DFT results

Within r2SCAN, Sr on Si's site in HfSiO4 in I41/amd (remark: this charge state isn't settled) is found to have a nearest-neighbour Sr–O distance, charge state +1 of 2.25 Å, a displacement of Sr from the lattice site in charge state +1 of 0.82 Å, a nearest-neighbour Sr–O distance, charge state 0 of 2.19 Å, a displacement of Sr from the lattice site in charge state 0 of 0.80 Å, a nearest-neighbour Sr–O distance, charge state -1 of 2.15 Å and a displacement of Sr from the lattice site in charge state -1 of 0.79 Å.

Within r2SCAN, Sr incorporated on the W sublattice in WO3 in P2_1/c is found to have a nearest-neighbour Sr–O distance, charge state -2 of 2.30 Å, a displacement of Sr from the lattice site in charge state -2 of 0.36 Å, a nearest-neighbour Sr–O distance, charge state -4 of 2.28 Å and a displacement of Sr from the lattice site in charge state -4 of 0.16 Å.